DFT results

Task: estimate the PBEsol on HSE06 geometries result for a Ge dangling bond (backed by two Ge and one O) (charge -1; 0.3 Å into the Ge from the interface; nearest its centre are Ge at 0.0 Å, O at 1.8 Å and Ge at 2.6 Å) in a stack of GeO₂/Ge(001) stack (remark: atoms' shifts narrowly missed their lab check; one small model of the interface).
Answer: initial-state Ge 2p binding-energy shift caused by the defect (one atom 3.5 Å from the defect's centre) -0.28 eV, initial-state O 1s binding-energy shift caused by the defect (one atom 3.6 Å from the defect's centre) -0.12 eV, initial-state Ge 2p binding-energy shift caused by the defect (one atom 3.6 Å from the defect's centre) -0.12 eV, initial-state O 1s binding-energy shift caused by the defect (one atom 3.9 Å from the defect's centre) -0.20 eV, initial-state Ge 2p binding-energy shift caused by the defect (one atom 4.0 Å from the defect's centre) -0.29 eV and initial-state Ge 2p binding-energy shift caused by the defect (one atom 4.1 Å from the defect's centre) -0.09 eV